{"compound": "tetragonal SiS2", "space_group": "I-42d", "method": "DFT-r2SCAN", "electronic permittivity by r2SCAN": 4.78}
{"compound": "Ag1 Ga1 S3 Zn1", "space_group": "I-42d, tetragonal", "method": "DFT-r2SCAN", "electronic permittivity by r2SCAN": 6.02}
{"compound": "Li1 Mo1 S2", "space_group": "P-1, triclinic", "method": "DFT-r2SCAN", "electronic permittivity by r2SCAN": 11.66}
{"compound": "Cd3BeTe4", "space_group": "P-43m", "method": "DFT-r2SCAN", "electronic permittivity by r2SCAN": 7.43}
{"compound": "wurtzite-stannite CZSiS", "method": "DFT-r2SCAN", "electronic permittivity by r2SCAN": 6.57}
{"compound": "Cd1 O4 Rb6", "space_group": "P63mc, hexagonal", "method": "DFT-r2SCAN", "electronic permittivity by r2SCAN": 3.40}
{"compound": "Cd2 Hg1 Te3", "space_group": "Cc, monoclinic", "method": "DFT-r2SCAN", "electronic permittivity by r2SCAN": 9.22}
{"compound": "Cd8 Mg8 O1 S7 Se8", "space_group": "Cm, monoclinic", "method": "DFT-r2SCAN", "electronic permittivity by r2SCAN": 4.95}
{"compound": "Ag2 Be1 Se4 Si1", "space_group": "I-4, tetragonal", "method": "DFT-r2SCAN", "electronic permittivity by r2SCAN": 6.91}
{"compound": "ordered ZnSe0.8S0.2", "space_group": "R3m, rhombohedral", "method": "DFT-r2SCAN", "electronic permittivity by r2SCAN": 6.21}
{"compound": "AgZnGaTe3", "space_group": "I-42d", "method": "DFT-r2SCAN", "electronic permittivity by r2SCAN": 9.29}
{"compound": "HgCdS2", "space_group": "P-4m2", "method": "DFT-r2SCAN", "electronic permittivity by r2SCAN": 7.36}